crystal  case  method  remark  apparent barrier (transition state vs. separated reactants) [eV]  activation barrier from the adsorbed state [eV]
methylated amorphous SiO2 (a model of SiOCH), with 2.8 Si-CH3 and 1.4 OH per nm²  reaction O-[C3H9Si]* + Si2Cl6 → O-Si(SiCl3)Cl2* + [C3H9Si]Cl at a full inhibitor layer of (dimethylamino)trimethylsilane (bound by SiMe3(NMe2) + H* → SiC3H9* + C2H7N; 0.7 per nm²), 1.45 nm² cell  rev-vdW-DF2//r2SCAN+rVV10  not checked against measurements; an unconfirmed saddle; one patch of a glass that a learned potential made; the slab may have a lower form  1.94  2.40